Computed values

* Zr4Ir7Ga6 (Im-3m): DFT (r2SCAN) net spin moment 0.05 μ_B/atom